Computed values

DFT (r2SCAN) run on ScRhCoSi2 [C2], -1% uniaxial strain along [100] finished: density of states within about 0.4 eV of the Fermi energy = 0.455 states/eV per atom, energy relative to the unstrained structure = 1.317 meV/atom, σ_uniaxial (tensile > 0) = -2.988 GPa
DFT (r2SCAN) run on Cu6ScLaCa [P6/mmm, hexagonal], in the CaLaGdCu6 lattice finished: density of states within about 0.4 eV of the Fermi energy = 0.662 states/eV per atom